Calculated properties

According to ωB97M-V/C-PCM//B3LYP-D4, the aqueous cleavage of the Si-H bond of Si(SiH3)(NH2)(OH)-H (a cluster model of silicon with nitrogen) by OH⁻ (3 further explicit waters, etchant at 1 mol/L, associative path) (remark: this method missed its lab check; the change with temperature is unreliable) has a log10 of the Eyring rate per bond in s⁻¹ (80 °C, 1 mol/L of etchant) of 5.7.

According to LC-ωPBE-D3(BJ)/SMD//B3LYP-D4, the aqueous cleavage of the Si-Si bond of SiH3-SiH3 (a cluster model of silicon) by OH⁻ with N(CH3)4⁺ (3 additional explicit water molecules, 1 M preassociated etchant, associative pathway) (remark: this method missed its lab check; the change with temperature is unreliable) has a log10 of the Eyring rate per bond in s⁻¹ (80 °C, 1 mol/L of preassociated etchant) of 4.5.

According to PBE0-D3(BJ)/SMD//B3LYP-D4, OH⁻-mediated Sc–N bond scission in the ScN model cluster Sc(OH)2(H2O)-NHSc(OH)2(H2O) in water (3 additional explicit water molecules, 1 M etchant, hydrolysis) (remark: this method missed its lab check; the change with temperature is unreliable; the metal has fewer neighbors than in many solids, so may react far more easily than its film; the metal may hold too few waters; ωB97M-V's barriers on metals are below measured ones; forms with a further bridge, which can be much lower, were left out) has a log10 of the Eyring rate per bond in s⁻¹ (80 °C, 1 mol/L of etchant) of 7.6.

According to LC-ωPBE-D3(BJ)/SMD//B3LYP-D4, the aqueous cleavage of the Si-O bond of Si(OH)3-OPO(OH)2 (a cluster model of phosphosilicate glass) by HF with H3O⁺ (3 further explicit waters, etchant at 1 mol/L, its parts already together, associative path) (remark: this method missed its lab check; the change with temperature is unreliable) has a log10 of the Eyring rate per bond in s⁻¹ (80 °C, 1 mol/L of preassociated etchant) of 6.0.

According to r2SCAN-D4/SMD//B3LYP-D4, the aqueous cleavage of the Ge-O bond of Ge(OH)F2-OGe(OH)3 (a cluster model of GeO2) by water (3 further explicit waters, in pure water, associative path) (remark: this method missed its lab check; the change with temperature is unreliable) has a log10 of the Eyring rate per bond in s⁻¹ (80 °C, in pure water) of 9.0 and a log10 of the Eyring rate per bond in s⁻¹ (160 °C, in pure water) of 9.3.

According to PBE0-D3(BJ)/SMD//B3LYP-D4, F⁻-induced Si–O bond scission in the SiO2 model cluster Si(OH)2F-OSi(OH)3 in water (microsolvated by 3 extra waters, 1 mol/L etchant, associative route) (remark: this method missed its lab check; the change with temperature is unreliable) has a log10 of the Eyring rate per bond in s⁻¹ (80 °C, 1 mol/L of etchant) of 2.8.

According to PBE0-D3(BJ)/SMD//B3LYP-D4, the Ti–N bond-breaking reaction of Ti(OH)3-NHTi(OH)3 (a cluster representing an oxidized titanium nitride surface) with Cl⁻ in water (extra explicit waters: 3, etchant: 1 M, path: new group binds to the metal first) (remark: this method missed its lab check; the change with temperature is unreliable; a lower path may exist; the metal has fewer neighbors than in many solids, so may react far more easily than its film; the metal may hold too few waters; ωB97M-V's barriers on metals are below measured ones; forms with a further bridge, which can be much lower, were left out) has a log10 of the Eyring rate per bond in s⁻¹ (80 °C, 1 mol/L of etchant) of -2.4.

At the PBE0-D3(BJ)/SMD//B3LYP-D4 level, the splitting of the Si–Cl bond in Si(SiH3)3–Cl (a cluster mimicking Si after halogen-based etching) on reaction with H3PO4 under aqueous conditions (microsolvated by 3 extra waters, 1 mol/L etchant, associative route) (remark: this method missed its lab check; the change with temperature is unreliable; rough, as its top isn't a saddle) shows a log10 of the Eyring rate per bond in s⁻¹ (80 °C, 1 mol/L of etchant) of 0.5 and a log10 of the Eyring rate per bond in s⁻¹ (160 °C, 1 mol/L of etchant) of 0.9.

At the r2SCAN-D4/SMD//B3LYP-D4 level, the aqueous cleavage of the B-O bond of [B(OH)F2-OSiH3]⁻ (a cluster model of borosilicate glass) by water (3 further explicit waters, in pure water, dissociative path) (remark: this method missed its lab check; the change with temperature is unreliable; rough, as its top isn't a saddle) shows a log10 of the Eyring rate per bond in s⁻¹ (80 °C, in pure water) of -1.8 and a log10 of the Eyring rate per bond in s⁻¹ (160 °C, in pure water) of -0.5.

At the r2SCAN-D4/SMD//B3LYP-D4 level, the aqueous cleavage of the Ge-O bond of GeH(GeH3)2-OH (a cluster model of germanium) by HCl (3 further explicit waters, etchant at 1 mol/L, its parts already together, associative path) (remark: this method missed its lab check; the change with temperature is unreliable) shows a log10 of the Eyring rate per bond in s⁻¹ (80 °C, 1 mol/L of preassociated etchant) of 8.2.

At the ωB97M-V/C-PCM//B3LYP-D4 level, the oxidative attack of HO2⁻ on the Si–Si bond of the SiH2(OH)–SiH3 cluster model of Si in water (3 extra explicit H2O, [etchant] = 1 M, multistep oxidation pathway) (remark: this method missed its lab check; the change with temperature is unreliable) shows a log10 of the Eyring rate per bond in s⁻¹ (80 °C, 1 mol/L of etchant) of 9.1.

At the r2SCAN-D4/SMD//B3LYP-D4 level, Si–O bond cleavage by H2O in the titanium silicate cluster Si(OH)3-OTi(OH)3 in aqueous solution (3 additional explicit water molecules, pure water, associative mechanism) (remark: this method missed its lab check; the change with temperature is unreliable; the metal has fewer neighbors than in many solids, so may react far more easily than its film; the metal may hold too few waters; forms with a further bridge, which can be much lower, were left out) shows a log10 of the Eyring rate per bond in s⁻¹ (80 °C, in pure water) of 2.3 and a log10 of the Eyring rate per bond in s⁻¹ (160 °C, in pure water) of 2.5.

At the PBE0-D3(BJ)/SMD//B3LYP-D4 level, H3O⁺-assisted hydrolysis of Si(OSiH3)2(OH)–OSiH3 (a cluster mimicking SiO2) at the Si–O bond in water (microsolvated by 3 extra waters, 1 mol/L etchant, associative route) (remark: this method missed its lab check; the change with temperature is unreliable; probably too high, as the hydronium must stay beside the bond) shows a log10 of the Eyring rate per bond in s⁻¹ (80 °C, 1 mol/L of etchant) of -2.3 and a log10 of the Eyring rate per bond in s⁻¹ (160 °C, 1 mol/L of etchant) of -1.4.

According to r2SCAN-D4/SMD//B3LYP-D4, the aqueous cleavage of the Si-O bond of SiF3-OSi(CH3)3 (a cluster model of a silylated oxide or low-k film) by HF with H3O⁺ (3 additional explicit water molecules, 1 M preassociated etchant, associative pathway) (remark: this method missed its lab check; the change with temperature is unreliable) has a log10 of the Eyring rate per bond in s⁻¹ (80 °C, 1 mol/L of preassociated etchant) of 3.1.

According to r2SCAN-D4/SMD//B3LYP-D4, the breaking of the Zr-O bond in a cluster model of ZrO2, Zr(OH)3-OZr(OH)3, on reaction with HCl in the aqueous phase (microsolvated by 3 additional H2O, c(preassociated etchant) = 1 mol/L, entering ligand first adds to the metal center) (remark: this method missed its lab check; the change with temperature is unreliable; the metal has fewer neighbors than in many solids, so may react far more easily than its film; the metal may hold too few waters; ωB97M-V's barriers on metals are below measured ones; forms with a further bridge, which can be much lower, were left out) has a log10 of the Eyring rate per bond in s⁻¹ (80 °C, 1 mol/L of preassociated etchant) of 6.2.

According to LC-ωPBE-D3(BJ)/SMD//B3LYP-D4, aqueous-phase oxidative attack of H2O2 on the Ge–Ge bond of a GeH(OH)2-GeH3 cluster representing germanium (3 extra explicit H2O, [etchant] = 1 M, multistep oxidation pathway) (remark: this method missed its lab check; the change with temperature is unreliable; a lower path may exist; ωB97M-V's barriers for Ge and SiGe are far above those from measured etch rates) has a log10 of the Eyring rate per bond in s⁻¹ (80 °C, 1 mol/L of etchant) of -12.8.

At the LC-ωPBE-D3(BJ)/SMD//B3LYP-D4 level, the reaction of the silicon oxynitride model cluster Si(OSiH3)2(OH)-NHSiH3 with HF and H3O⁺ in water to break the Si–N bond (3 additional explicit water molecules, 1 M preassociated etchant, associative pathway) (remark: this method missed its lab check; the change with temperature is unreliable; ωB97M-V's Si-N barriers are far below those from measured etch rates) shows a log10 of the Eyring rate per bond in s⁻¹ (80 °C, 1 mol/L of preassociated etchant) of 6.5.

According to LC-ωPBE-D3(BJ)/SMD//B3LYP-D4, the silicon nitride wet-etch step in which H2O cleaves the Si-N bond of the model cluster Si(NH2)3-NHSi(NH2)3 in aqueous solution (3 additional explicit water molecules, pure water, associative mechanism) (remark: this method missed its lab check; the change with temperature is unreliable; ωB97M-V's Si-N barriers are far below those from measured etch rates) has a log10 of the Eyring rate per bond in s⁻¹ (80 °C, in pure water) of 1.2 and a log10 of the Eyring rate per bond in s⁻¹ (160 °C, in pure water) of 1.6.

At the ωB97M-V/C-PCM//B3LYP-D4 level, HF2⁻-mediated Si–O bond scission in the SiO2 model cluster Si(OH)3-OSi(OH)3 in water (microsolvated by 6 extra waters, 1 mol/L etchant, associative route) (remark: this method missed its lab check; the change with temperature is unreliable) shows a log10 of the Eyring rate per bond in s⁻¹ (80 °C, 1 mol/L of etchant) of 4.7.

At the r2SCAN-D4/SMD//B3LYP-D4 level, the breaking of the Ga-O bond in a cluster model of Ga2O3, Ga(OH)F(H2O)-OGa(OH)2(H2O), on reaction with HCl in the aqueous phase (microsolvated by 3 additional H2O, c(preassociated etchant) = 1 mol/L, entering ligand first adds to the metal center) (remark: this method missed its lab check; the change with temperature is unreliable; the metal has fewer neighbors than in many solids, so may react far more easily than its film; the metal may hold too few waters; ωB97M-V's barriers on metals are below measured ones; forms with a further bridge, which can be much lower, were left out) shows a log10 of the Eyring rate per bond in s⁻¹ (80 °C, 1 mol/L of preassociated etchant) of 6.7.

At the r2SCAN-D4/SMD//B3LYP-D4 level, Si–N bond cleavage by HF2⁻ at Si(OH)2-NH in the Si(OH)2NH(SiH2NH)2 ring (silicon nitride cluster model) in aqueous solution (microsolvated by 3 extra waters, 1 mol/L etchant, associative route) (remark: this method missed its lab check; the change with temperature is unreliable; ωB97M-V's Si-N barriers are far below those from measured etch rates) shows a log10 of the Eyring rate per bond in s⁻¹ (80 °C, 1 mol/L of etchant) of 3.6.

At the ωB97M-V/C-PCM//B3LYP-D4 level, the neutral hydrolysis of the Ge–H bond of SiGe in aqueous media (cluster model: Ge(SiH3)2F–H) (3 additional explicit water molecules, pure water, associative mechanism) (remark: this method missed its lab check; the change with temperature is unreliable; ωB97M-V's barriers for Ge and SiGe are far above those from measured etch rates) shows a log10 of the Eyring rate per bond in s⁻¹ (80 °C, in pure water) of -9.9 and a log10 of the Eyring rate per bond in s⁻¹ (160 °C, in pure water) of -7.2.

According to PBE0-D3(BJ)/SMD//B3LYP-D4, the aqueous cleavage of the Ga-N bond of [Ga(OH)3-NH2]⁻ (a cluster model of GaN in an alkali) by water (3 extra explicit H2O, pure water, hydrolysis reaction) (remark: this method missed its lab check; the change with temperature is unreliable; the metal has fewer neighbors than in many solids, so may react far more easily than its film; the metal may hold too few waters; ωB97M-V's barriers on metals are below measured ones) has a log10 of the Eyring rate per bond in s⁻¹ (80 °C, in pure water) of 12.4 and a log10 of the Eyring rate per bond in s⁻¹ (160 °C, in pure water) of 12.7.

According to r2SCAN-D4/SMD//B3LYP-D4, H2PO4⁻-mediated Si–O bond scission in the SiO2 model cluster SiF3-OSiH3 in water (microsolvated by 3 extra waters, 1 mol/L etchant, associative route) (remark: this method missed its lab check; the change with temperature is unreliable) has a log10 of the Eyring rate per bond in s⁻¹ (80 °C, 1 mol/L of etchant) of 8.3 and a log10 of the Eyring rate per bond in s⁻¹ (160 °C, 1 mol/L of etchant) of 7.5.

According to LC-ωPBE-D3(BJ)/SMD//B3LYP-D4, the Si–H bond-breaking reaction of SiHF2-H with HF in water (microsolvated by 3 extra waters, 1 mol/L etchant, associative route) (remark: this method missed its lab check; the change with temperature is unreliable) has a log10 of the Eyring rate per bond in s⁻¹ (80 °C, 1 mol/L of etchant) of 2.9.

According to LC-ωPBE-D3(BJ)/SMD//B3LYP-D4, the oxidation of the Ge–Si bond in the SiGe cluster model GeH(GeH3)2-SiH3 by H2O2 in aqueous solution (3 extra explicit H2O, [etchant] = 1 M, multistep oxidation pathway) (remark: this method missed its lab check; the change with temperature is unreliable; ωB97M-V's barriers for Ge and SiGe are far above those from measured etch rates) has a log10 of the Eyring rate per bond in s⁻¹ (80 °C, 1 mol/L of etchant) of -11.2.

According to PBE0-D3(BJ)/SMD//B3LYP-D4, the oxidation of the Ge–Si bond in the SiGe cluster model GeF3-SiH3 by H2O2 in aqueous solution (3 extra explicit H2O, [etchant] = 1 M, multistep oxidation pathway) (remark: this method missed its lab check; the change with temperature is unreliable; another path, with a much lower barrier, may be taken instead; ωB97M-V's barriers for Ge and SiGe are far above those from measured etch rates) has a log10 of the Eyring rate per bond in s⁻¹ (80 °C, 1 mol/L of etchant) of 6.5.

At the PBE0-D3(BJ)/SMD//B3LYP-D4 level, the aqueous cleavage of the Si-Ge bond of SiH(OH)2-GeH3 (a cluster model of SiGe) by HF (3 further explicit waters, etchant at 1 mol/L, associative path) (remark: this method missed its lab check; the change with temperature is unreliable; ωB97M-V's barriers for Ge and SiGe are far above those from measured etch rates) shows a log10 of the Eyring rate per bond in s⁻¹ (80 °C, 1 mol/L of etchant) of 3.1.

According to PBE0-D3(BJ)/SMD//B3LYP-D4, the breaking of the Al-O bond in a cluster model of Al2O3, Al(OH)2(H2O)-OAl(OH)2(H2O), on reaction with HCl in the aqueous phase (microsolvated by 3 additional H2O, c(preassociated etchant) = 1 mol/L, entering ligand first adds to the metal center) (remark: this method missed its lab check; the change with temperature is unreliable; the metal has fewer neighbors than in many solids, so may react far more easily than its film; the metal may hold too few waters; ωB97M-V's barriers on metals are below measured ones; forms with a further bridge, which can be much lower, were left out) has a log10 of the Eyring rate per bond in s⁻¹ (80 °C, 1 mol/L of preassociated etchant) of 4.4.

According to r2SCAN-D4/SMD//B3LYP-D4, Si–O bond cleavage in the low-k organosilicate cluster model Si(OSiH3)2(CH3)–OSiH3 by OH⁻ with N(CH3)4⁺ in aqueous solution (3 additional explicit water molecules, 1 M preassociated etchant, associative pathway) (remark: this method missed its lab check; the change with temperature is unreliable) has a log10 of the Eyring rate per bond in s⁻¹ (80 °C, 1 mol/L of preassociated etchant) of 2.9.

According to ωB97M-V/C-PCM//B3LYP-D4, Si–O bond cleavage by aqueous OH⁻ at Si(OH)2-O in the Si(OH)2O(SiH2O) ring (a cluster model of strained SiO2) (microsolvated by 3 extra waters, 1 mol/L etchant, associative route) (remark: this method missed its lab check; the change with temperature is unreliable) has a log10 of the Eyring rate per bond in s⁻¹ (80 °C, 1 mol/L of etchant) of 5.9.

At the r2SCAN-D4/SMD//B3LYP-D4 level, H3O⁺-assisted Si–O bond cleavage by HF in the low-k organosilicate cluster model Si(CH3)(OH)2-OSi(OH)3 in aqueous solution (3 additional explicit water molecules, 1 M preassociated etchant, associative pathway) (remark: this method missed its lab check; the change with temperature is unreliable) shows a log10 of the Eyring rate per bond in s⁻¹ (80 °C, 1 mol/L of preassociated etchant) of 3.4.